{"formula": "Pd3Ba2P", "sg": "Pmm2", "xc": "r2SCAN", "unscreened plasma frequency [eV]": 3.12, "√⟨v_F²⟩ [×10⁵ m/s]": 4.61, "ρλ [×10⁻¹⁶ Ω m²]": 26.0, "minimum plasma energy ħω_p [eV]": 1.12, "plasma frequency along the direction where it is highest [eV]": 3.90, "resistivity–mean free path product along the best axis [×10⁻¹⁶ Ω m²]": 16.6}
{"formula": "K2CsTeF", "sg": "P4/mmm", "xc": "r²SCAN+rVV10", "effective mass of conduction electrons within the a–b plane [m₀]": 0.46, "electron mass parallel to the c-axis [m₀]": 0.21}